## acetylacetone (enol) adsorbed on bare WC(0001), ending in W, non-dissociative adsorption, θ = 1.14 nm⁻²
vdW-DF2 results
shortest O-W bond length between adsorbate and surface: 2.17 Å